We ran RPBE on boron arsenide (BAs) in No. 216 (pure shear stress on the (001) plane in the [110] direction) and found that its true shear stress (at 21% shear strain) is 24.5 GPa, its true shear stress (at 24.5% shear strain) is 25.8 GPa, its true shear stress (at 25.5% shear strain) is 25.7 GPa, its true shear stress (at 26.2% shear strain) is 25.6 GPa, its true shear stress (at 27.1% shear strain) is 25.3 GPa and its true shear stress (at 28% shear strain) is 22.3 GPa.
We ran r²SCAN on zinc(II) oxide (ZnO) in No. 186 (WZ phase, relaxed shear along [1-100] on (0001), constant P = −2 GPa, τ and γ referenced to the hydrostatic state) and found that its true shear stress (at 36.8% shear strain) is 8.47 GPa and its true shear stress (at 38.5% shear strain) is 7.88 GPa.
When Si in P63/mmc (hexagonal-diamond structure, in shear on (10-10) along [-12-10], other stresses relaxed) is calculated with GGA-PBEsol, the true shear stress (at 1.4% shear strain) is 0.91 GPa, the true shear stress (at 3.5% shear strain) is 2.24 GPa, the true shear stress (at 7% shear strain) is 4.19 GPa, the true shear stress (at 10.5% shear strain) is 5.79 GPa, the true shear stress (at 14% shear strain) is 7.06 GPa and the true shear stress (at 17.5% shear strain) is 7.97 GPa.
We ran RPBE on AuSn in P63/mmc (NiAs-type structure, in shear on (0001) along [1-100], other stresses relaxed) and found that its true shear stress (at 1.4% shear strain) is 0.32 GPa, its true shear stress (at 3.5% shear strain) is 0.77 GPa, its true shear stress (at 7% shear strain) is 1.42 GPa, its true shear stress (at 10.5% shear strain) is 1.93 GPa, its true shear stress (at 12.2% shear strain) is 2.08 GPa and its true shear stress (at 13.1% shear strain) is 2.11 GPa.
We ran GGA-PBEsol on niobium trialuminide (NbAl3) in No. 139 (D0₂₂-type, [1-11] shear on (110), only the resolved shear stress nonzero) and found that its true shear stress (at 21% shear strain) is 14.9 GPa, its true shear stress (at 24.5% shear strain) is 14.7 GPa and its true shear stress (at 28% shear strain) is 2.48 GPa.
We ran r²SCAN on cobalt aluminide (CoAl) in No. 221 (pure shear stress on the (001) plane in the [100] direction) (remark: run without spin, though a magnetic state lies lower at the highest stress) and found that its true shear stress (at 1.4% shear strain) is 2.31 GPa, its true shear stress (at 3.5% shear strain) is 5.75 GPa, its true shear stress (at 7% shear strain) is 11.3 GPa, its true shear stress (at 10.5% shear strain) is 16.5 GPa, its true shear stress (at 14% shear strain) is 21.1 GPa and its true shear stress (at 17.5% shear strain) is 25.0 GPa.
We ran GGA-PBEsol on magnesium fluoride (MgF2) in No. 136 (rutile structure, shear on the (001) plane in the [010] direction, remaining stresses relaxed to zero) and found that its true shear stress (at 34.4% shear strain) is 15.2 GPa and its true shear stress (at 35% shear strain) is 14.3 GPa.
We ran GGA-PBEsol on AlSb in F-43m (in shear on (111) along [11-2], other stresses relaxed) and found that its true shear stress (at 21% shear strain) is 3.13 GPa, its true shear stress (at 24.5% shear strain) is 3.22 GPa, its true shear stress (at 28% shear strain) is 3.22 GPa and its true shear stress (at 31.5% shear strain) is 3.12 GPa.
When tin (Sn) in No. 141 (tI4 white-tin structure, shear on (110) along [001], others relaxed) is calculated with GGA-PBEsol (remark: past the first instability in r2SCAN), the true shear stress (at 8.8% shear strain) is 1.70 GPa, the true shear stress (at 10.5% shear strain) is 1.82 GPa, the true shear stress (at 11.3% shear strain) is 1.84 GPa, the true shear stress (at 12.2% shear strain) is 1.82 GPa, the true shear stress (at 14% shear strain) is 1.72 GPa and the true shear stress (at 17.5% shear strain) is 1.23 GPa.
When niobium mononitride (NbN) in No. 225 (constant hydrostatic P = −2 GPa, (110)[1-10] shear, other σ_ij relaxed, stress and strain referenced to the state under P alone) is calculated with RPBE (remark: in r2SCAN the structure is unstable, or nearly so, even before it's strained), the true shear stress (at 21% shear strain) is 20.3 GPa and the true shear stress (at 24.5% shear strain) is 18.7 GPa.
When NiGe in Pnma (MnP-type structure, axes b < a < c, in shear on (101) along [010], other stresses relaxed) is calculated with r²SCAN (remark: the structure may change to another form before the highest stress), the true shear stress (at 21% shear strain) is 9.90 GPa, the true shear stress (at 21.4% shear strain) is 9.67 GPa, the true shear stress (at 22.8% shear strain) is 8.38 GPa and the true shear stress (at 24.5% shear strain) is 9.14 GPa.
When silicon dioxide (SiO2) in No. 92 (tetragonal α-cristobalite, [010] shear on (001) planes, relaxed in all other stresses) is calculated with r²SCAN, the true shear stress (at 1.4% shear strain) is 1.04 GPa, the true shear stress (at 2.4% shear strain) is 1.85 GPa, the true shear stress (at 3% shear strain) is 2.24 GPa, the true shear stress (at 3.5% shear strain) is 2.63 GPa, the true shear stress (at 4.4% shear strain) is 3.23 GPa and the true shear stress (at 5.2% shear strain) is 3.80 GPa.
When cadmium sulphide (CdS) in No. 216 (pure shear stress on the (111) plane in the [11-2] direction) is calculated with r²SCAN, the true shear stress (at 42% shear strain) is 2.15 GPa, the true shear stress (at 43.5% shear strain) is 2.15 GPa, the true shear stress (at 45.5% shear strain) is 2.14 GPa and the true shear stress (at 49% shear strain) is 1.85 GPa.
When a periodically ordered alloy containing 1 Ge_In per 8 In lattice sites in indium(III) phosphide (InP) in No. 216 (neutral In7GeP8 supercell, space group F-43m, (111)[11-2] shear, all other stress components relaxed) is calculated with RPBE, the true shear stress (at 1.4% shear strain) is 0.29 GPa, the true shear stress (at 3.5% shear strain) is 0.71 GPa, the true shear stress (at 7% shear strain) is 1.32 GPa, the true shear stress (at 10.5% shear strain) is 1.83 GPa, the true shear stress (at 14% shear strain) is 2.25 GPa and the true shear stress (at 17.5% shear strain) is 2.62 GPa.
When gallium antimonide (GaSb) in No. 216 (pure shear stress on the (111) plane in the [11-2] direction) is calculated with RPBE, the true shear stress (at 1.4% shear strain) is 0.32 GPa, the true shear stress (at 3.5% shear strain) is 0.79 GPa, the true shear stress (at 7% shear strain) is 1.48 GPa, the true shear stress (at 10.5% shear strain) is 2.07 GPa, the true shear stress (at 14% shear strain) is 2.55 GPa and the true shear stress (at 17.5% shear strain) is 2.95 GPa.
We ran RPBE on CuBe in Pm-3m (in shear on (112) along [-1-11], other stresses relaxed) and found that its true shear stress (at 17.5% shear strain) is 3.47 GPa and its true shear stress (at 21% shear strain) is 3.86 GPa.
We ran GGA-PBEsol on strontium fluoride (SrF2) in No. 225 (cubic fluorite, shear plane (001), shear direction [110], all other σ_ij = 0) and found that its true shear stress (at 1.4% shear strain) is 0.44 GPa, its true shear stress (at 3.5% shear strain) is 1.10 GPa, its true shear stress (at 7% shear strain) is 2.17 GPa, its true shear stress (at 10.5% shear strain) is 3.18 GPa, its true shear stress (at 14% shear strain) is 4.08 GPa and its true shear stress (at 17.5% shear strain) is 4.87 GPa.